Simulation summary

[harmonic transition-state theory on RPBE//rev-vdW-DF2] Hf(CH₃O)(CH₃)* → Hf(CH₃O)* + CH₃* on Hf/N-terminated HfN(100): log10 of the forward rate constant in s⁻¹ at 200 °C = -3.0, log10 of the forward rate constant in s⁻¹ at 300 °C = -0.2, log10 of the forward rate constant in s⁻¹ at 400 °C = 1.8, log10 of the backward rate constant in site⁻¹ s⁻¹ at 300 °C and unit coverages = 5.8
[rev-vdW-DF2] SiHCl₂ on the Si-terminated (101̄2) surface of TaSi₂ precovered with 7.9 Br/nm², surface cell area 1.53 nm² (remark: this method missed its lab check on clean surfaces; the surface itself rearranges; the layer rearranges into a higher form than its reference, and a lower one may exist; the layer has a lower arrangement that the search missed; may include a further rebuilding of the surface): ΔE_form with HCl, SiH₄ and H₂ gases as the energy reference = -1.15 eV
[RPBE on r2SCAN geometries] orthorhombic TiSi (Pnma), Ta_Si (remark: not checked against measurements): dissolution energy of Ta with elemental bulk Ta and Si as reference states = 3.28 eV
[HSE06 on r2SCAN geometries] amorphous indium-gallium oxide (1:2 In:Ga), O atom (bonded to 2 In and 1 Ga; 3.76 Å from the defect) at interstitial H (charge +1; as a hydroxyl; nearest metals Ga at 2.4 Å, In at 2.8 Å, Ga at 2.8 Å, In at 3.0 Å and Ga at 3.1 Å) (remark: such values missed their lab check; a learned potential made the glass): ¹⁷O NMR quadrupolar coupling parameter C_Q = 5.59 MHz
[r2SCAN with semicore states] amorphous gallium-zinc oxide (2:1 Ga:Zn), O atom (bonded to 2 Ga and 1 Zn at 1.83 to 2.05 Å), defect-free, melt-quenched sample 8 (remark: such values missed their lab check; a learned potential made the glass; the sign means little, as η is near 1): ¹⁷O NMR quadrupolar coupling parameter C_Q = 4.76 MHz
[r2SCAN ΔSCF on r2SCAN+rVV10 geometries] bare (110)-oriented tantalum surface, surface Ta atom (bonded to 10 Ta, and to O of the adsorbate; 0.1 Å above the adsorbate-free surface's top heavy atom; one of 4 alike) beside reacted H2O2 (split into 2 × OH (on Ta)), surface coverage 0.81 nm⁻² (remark: other products may be lower): Ta 4f7/2 core-level binding energy (CLBE, Fermi-level reference, aligned to one measured peak) = 22.17 eV, ΔE_B(Ta 4f7/2) relative to the substrate line = 0.60 eV, initial-state component of the Ta 4f7/2 binding energy shift with respect to the substrate line = 0.71 eV, ΔBE_final(Ta 4f7/2) vs. substrate peak = -0.11 eV
[PBEsol ΔSCF on r2SCAN+rVV10 geometries] hydroxylated hexagonal La2O3(0001), with 10.0 OH per nm², surface O atom (bonded to 3 La, and to Al of the adsorbate; 0.3 Å below the adsorbate-free surface's top heavy atom) beside the adsorbed product of the step O-H* + AlMe3 → O-AlMe2* + CH4, coverage 0.83 per nm² (remark: its lab check passed, but had no case like this; one of several forms of this termination; the surface is metastable, as it has a lower form; the product may have lower forms; a little less sure, as it converged slowly): binding energy E_b of the oxygen 1s level with respect to the vacuum level of the surface without adsorbates (calibrated to one measured line) = 532.74 eV
[RPBE on r2SCAN+rVV10 geometries] ferroelectric o-phase (Pca21) ZrO₂ (111) layer between two grounded Ru (0001) contacts, 6 cation planes thick, hcp Ru strained to fit the film, abrupt single-domain model, polarization counted from cubic fluorite, with 1/2 O removed for each outermost cation at its top interface (remark: not checked against measurements; such voltages were far off in lab checks, mostly with the wrong sign): built-in bias V_bi (TE minus BE electron barrier, D = 0) = -0.22 V
[ωB97M-V/SMD//B3LYP-D4] Si–N bond cleavage by H₃PO₄ together with H₃O⁺ in the silicon nitride cluster model Si(OH)₃-NHSi(OH)₃ in aqueous solution, 3 additional explicit water molecules, 1 M preassociated etchant, associative pathway (remark: this method missed its lab check; the change with temperature is unreliable; ωB97M-V's Si-N barriers are far below those from measured etch rates): Gibbs free energy barrier at 80 °C (largest rise from the reactants or any preceding minimum) = 65.7 kJ mol⁻¹, decadic logarithm of the Eyring–Polanyi rate per bond in s⁻¹ at 80 °C with the pre-formed etchant complex at 1 mol dm⁻³ = 3.1, Gibbs free energy barrier at 160 °C (largest rise from the reactants or any preceding minimum) = 85.9 kJ mol⁻¹, decadic logarithm of the Eyring–Polanyi rate per bond in s⁻¹ at 160 °C with the pre-formed etchant complex at 1 mol dm⁻³ = 2.6
[HSE06 on r2SCAN+rVV10 geometries] PbGeSSe in SnS-type monolayer form, Ge and Se up, Pb and S down, polar input structure, geometry optimized (remark: not checked against measurements): 2D polarization (in-plane) = 286 pC/m, electrostatic potential difference (top vacuum minus bottom vacuum) = -1.286 V, metal-ion effective charge averaged over its polar off-centering = 4.6 e
[r2SCAN molecular dynamics] initially clean Cu(111) with 9.1 O atoms added per nm², recoil ejection of Cu from the surface, θ = 0° kick along the outward normal to Cu, 7.825 eV, anchored by 6 Cu-Cu and 2 Cu-O bonds, 0.75 Å below the highest atom, 0.66 nm² cell, 0 K, single trajectory (remark: may be off, as the trajectory didn't conserve energy well): max. Cu restoring force = 2.55 eV/Å, upward shift of the copper atom where the force is largest = 0.50 angstrom, polar emission angle as the Cu comes clear of the surface = 26 °, E_∥ of Cu as it clears the surface = 0.23 eV, kinetic energy in the slab upon escape of the copper atom = 1.05 eV, Δr_max of the slab atoms as the ejected Cu comes clear = 0.84 angstrom
[PBEsol] monoclinic (P21/c) HfO2 with Sc on 9.38% of the cation sites and V on 9.38% of the cation sites, stress-free, one quasi-random Hf26Sc3V3O64 cell: direction-averaged clamped-strain static permittivity = 26.6, ε_min^S (static, smallest principal value) = 17.5, intermediate principal value of the clamped static dielectric tensor = 26.7, largest principal static ε_r at constant strain = 35.5
[r2SCAN] amorphous In-Ga-Zn oxide (In:Ga:Zn = 1:4:1), O atom (bonded to 1 Ga and 2 Zn; 3.63 Å from the defect) at an O vacancy holding two H (charge 0; as two H on metals; the missing O was bonded to 1 In, 1 Ga and 1 Zn; nearest metals Zn at 2.1 Å, Ga at 2.2 Å, In at 2.6 Å, Ga at 2.8 Å and Zn at 3.1 Å) (remark: such values missed their lab check; a learned potential made the glass): ¹⁷O NMR quadrupolar coupling parameter C_Q = -3.48 MHz, quadrupolar asymmetry = 0.86
[r2SCAN+rVV10//rev-vdW-DF2] elementary step Co(CO)₃(NO)* → Co(CO)₂(NO)* + CO* on CoSi(100) (Co/Si termination) precovered with 3.4 CO per nm², surface cell area 1.17 nm² (remark: the same calculation in rev-vdW-DF2 missed its lab check on clean surfaces' barriers; no saddle, as the path falls straight to the products; the slab's lower magnetic state isn't used; further bonds break past the saddle): E_max of the proposed path vs. gas-phase reactant = -2.43 eV
[HSE06] HfO2 (Pca21), Sc on Hf's site next to Si on Hf's site, charge 0, spin 1/2, about C1 symmetry, nucleus: O with 1 Si at 1.86 Å and 2 Hf at 2.09 to 2.21 Å, 2.28 Å from the atom with the most spin (remark: a lower, rearranged state exists; the electron may be partly the host's own): site-projected net spin of p character (PAW sphere) = 0.153 electrons
[r2SCAN+rVV10//rev-vdW-DF2] Ru(CH3)Cp(CO)2 adsorbed on Ru(0001) precovered with 6.3 CH3 per nm², surface cell area 1.59 nm² (remark: the same calculation in rev-vdW-DF2 missed its lab check on clean surfaces; the layer rearranges into a higher form than its reference, and a lower one may exist; the search may have missed a lower arrangement of the layer): ΔE_ads (negative for stable adsorption) = -1.62 eV
[HSE06] zircon-type HfSiO₄, Mn_Hf, charge +1, spin 2, about Cs symmetry, nucleus: O with 1 Si at 1.57 Å and 1 Hf at 2.07 Å, 2.74 Å from the atom with the most spin (remark: the ground state is unsure): site-projected net spin of p character (PAW sphere) = 0.109 electrons
[transition-state theory on RPBE with PBEsol's prefactor] single Nb atom adsorbed on Mo(100) (remark: the same calculation in r2SCAN+rVV10 missed its lab check on barriers; the prefactor is assumed, and may be tenfold off): surface exchange rate per path for the adatom at 25 °C = 2.5e-14 s⁻¹, surface exchange rate per path for the adatom at 100 °C = 4.5e-09 s⁻¹, surface exchange rate per path for the adatom at 250 °C = 0.0043 s⁻¹, surface exchange rate per path for the adatom at 400 °C = 9.0 s⁻¹
[r2SCAN+rVV10] bare (111)-oriented iridium surface, surface Ir atom (bonded to 9 Ir, and to O of the adsorbate; 0.1 Å above the adsorbate-free surface's top heavy atom; one of 4 alike) beside the adsorbed product of the step O2 → O* + O* (O2 dissociates at its O-O bond), surface coverage 0.98 nm⁻² (remark: the product may have lower forms): smallest bonded Ir–Ir distance = 2.65 angstrom, maximum bond distance r_max(Ir–Ir) = 2.82 angstrom, Ir–O(ads) bond length = 2.03 angstrom
[r2SCAN+rVV10] magnesium- and molybdenum-codoped wurtzite GaN, with 6.25% and 2.08% of cation sites occupied, respectively, zero stress, one Ga₄₄Mg₃MoN₄₈ SQS supercell, coherent switching path through the planar layered-hexagonal structure: average anion displacement during polarization switching, measured against the cations = 1.268 angstrom, path-averaged effective charge of an anion = -2.99 e
[optB88-vdW//rev-vdW-DF2] reaction ScCp2Cl* + H* → ScCpCl* + CpH* on Al/Sc-terminated Al3Sc(111) precovered with 10.3 H per nm², surface cell area 2.03 nm² (remark: the same calculation in rev-vdW-DF2 missed its lab check on clean surfaces' barriers; only an estimate, as no saddle converged; the clean surface's cell may differ in width; the clean surface's value is doubtful; it binds differently on the clean surface): change in apparent activation energy relative to the clean surface, both measured from the gas phase = 1.25 eV
[optB86b-vdW on r2SCAN geometries] trigonal V₂N (P3̄1m), Os_V (remark: not checked against measurements): dissolution energy of Os with elemental bulk Os and V as reference states = 2.43 eV
[optB88-vdW//rev-vdW-DF2] conversion of adsorbed Rh(cod) and adsorbed O into adsorbed Rh and adsorbed cyclo[CH(O)CH₂CH₂CHCHCH₂CH₂CH] on rhodium(100), cod: 1,5-cyclooctadiene (remark: the same calculation in rev-vdW-DF2 missed its lab check; the saddle is only one stage's, and another may be higher; DFT didn't follow the whole path): energy barrier measured from the isolated adsorbed reactants = 1.98 eV
[r2SCAN molecular dynamics] clean (100)-oriented tungsten surface, one impact of a neutral 25 eV He atom, 0° off-normal, 0 K slab, initial line of flight 1.86 and 1.91 Å from two W atoms of the top layer, depth z positive into the slab from the outermost host atom (remark: one trajectory, not a mean): r(projectile–nearest atom) at t = 276.2 fs = 1.71 angstrom